Computed values

| compound | space group | case | functional | remark | result | observed |
|---|---|---|---|---|---|---|
| rhombohedral ScInGa$_2$O$_6$ | R3, rhombohedral | ordering with R3 symmetry, 46% of pairs unlike | MACE-MPA-0 (machine-learned potential) | - | mean atomic volume 11 Å^3/atom | - |
| BiGaSe2Te | P3m1 | at 0.5 GPa | r²SCAN+D3(BJ) | - | ΔV/V -1.444 % | - |
| HfNCl | R-3m | - | PBE+D3(BJ) | - | lowest q = 0 optical phonon frequency ν$_{opt}$ (minus sign if imaginary) 105.2 cm-1; orientationally averaged electronic relative permittivity ε$_r$,∞ 5.186 | - |
| cubic perovskite strontium titanium trioxide | - | -1% [001] uniaxial strain | GW (G0W0 from PBE) | - | calculated direct gap E$_g$,dir 3.667 eV | unstrained SrTiO3 (cubic perovskite, Pm-3m): smallest direct gap = 3.75 eV |
| tetragonal Cs$_3$ZnCl$_5$ | I4/mcm, tetragonal | -1.5% [110] uniaxial strain | PBE | - | calculated direct gap E$_g$,dir 4.481 eV | - |
| hexagonal Al$_2$TeSe | P-6m2, hexagonal | +4.5% [11-20]/[0001] shear strain | PBEsol+D3 | doubtful: it includes the strain energy of another functional's geometry | E$_{strain}$ 1.689 meV/atom | - |
| monoclinic Sc$_2$GeSiO$_7$ | Cm, monoclinic | +1.5% equibiaxial strain in (001) | rigid-ion Morse (force field) | - | E$_{strain}$ 3.344 meV/atom; mean in-plane normal stress in the tension-positive convention 2.904 GPa | - |
| rhombohedral Y$_2$Sc$_5$N$_7$ | R-3m, rhombohedral | -2.25% equibiaxial strain in (0001) | r2SCAN | - | mean atomic volume 12 Å^3/atom | - |